Task: estimate the DFT-r2SCAN result for monoclinic MgSrBaSi2O7 (P21).
Answer: size of the Sr NMR quadrupolar coupling C_Q 27.7 MHz, highest Sr NQR frequency 4.52 MHz, main component V_zz of the EFG tensor at Mg 1.84 ×10²¹ V/m², η of the EFG at Mg 0.03, size of the Mg NMR quadrupolar coupling C_Q 8.86 MHz and highest Mg NQR frequency 2.66 MHz

Q: What does DFT-r2SCAN give for Sr3CaPd (C2/m)?
A: The size of the Pd NMR quadrupolar coupling C_Q is 13.9 MHz and the highest Pd NQR frequency is 3.93 MHz.

Task: estimate the DFT-r2SCAN result for tetragonal Ru2MgB2 (P4/mbm).
Answer: size of the Ru NMR quadrupolar coupling C_Q 44.1 MHz, highest Ru NQR frequency 13.2 MHz, main component V_zz of the EFG tensor at B 0.21 ×10²¹ V/m², η of the EFG at B 0.92, size of the B NMR quadrupolar coupling C_Q 0.203 MHz and highest B NQR frequency 0.115 MHz

Q: What does DFT-r2SCAN give for tetragonal MnLaSbO (P4/nmm)?
A: The size of the Mn NMR quadrupolar coupling C_Q is 8.72 MHz, the highest Mn NQR frequency is 2.62 MHz, the main component V_zz of the EFG tensor at Sb is -3.08 ×10²¹ V/m², the η of the EFG at Sb is 0.00, the size of the Sb NMR quadrupolar coupling C_Q is 40.4 MHz and the highest Sb NQR frequency is 12.1 MHz.

Task: estimate the DFT-r2SCAN result for trigonal ZrBaTeO6 (P-31c).
Answer: size of the Zr NMR quadrupolar coupling C_Q 31.1 MHz, highest Zr NQR frequency 9.33 MHz, main component V_zz of the EFG tensor at Te 0.033 ×10²¹ V/m², η of the EFG at Te 0.00, main component V_zz of the EFG tensor at O 9.85 ×10²¹ V/m² and η of the EFG at O 0.15

Q: What does DFT-r2SCAN give for hexagonal Ta2HfB6 (P6/mmm)?
A: The size of the Ta NMR quadrupolar coupling C_Q is 861 MHz, the highest Ta NQR frequency is 184 MHz, the main component V_zz of the EFG tensor at B is -0.13 ×10²¹ V/m², the η of the EFG at B is 0.68, the size of the B NMR quadrupolar coupling C_Q is 0.128 MHz and the highest B NQR frequency is 0.069 MHz.

Q: What does r2SCAN+U give for monoclinic Mo2Y5LiO12 (Cm)?
A: The size of the Mo NMR quadrupolar coupling C_Q is 5.39 MHz and the highest Mo NQR frequency is 1.47 MHz.

Q: What does DFT-r2SCAN give for orthorhombic AlNiCa (Pbcm)?
A: The size of the Ni NMR quadrupolar coupling C_Q is 8.39 MHz, the highest Ni NQR frequency is 4.47 MHz, the main component V_zz of the EFG tensor at Al is -2.31 ×10²¹ V/m², the η of the EFG at Al is 0.70, the size of the Al NMR quadrupolar coupling C_Q is 8.17 MHz and the highest Al NQR frequency is 2.27 MHz.